DFT results

r²SCAN with HSE06 band edges run on ternary skutterudite Ge₃Ir₂S₃ [R3̄], Cl substitutional on S (ClS), site 18f at 0.03 0.19 0.83 finished: emission width at 300 K (hole capture at charge -1) = 0.36 eV